Q: What does r²SCAN give for Cl_O in low-density a-InGaZnO₄ (5.53 g/cm³) (at an O site originally bonded to Zn at 2.07 Å, In at 2.09 Å, In at 2.15 Å, Zn at 2.17 Å) (remark: a learned potential made the glass; not checked against measurements; one site in one model; in a larger cell the conduction band may take its electrons)?
A: The transition level below conduction band (+1/-1) is -0.62 eV.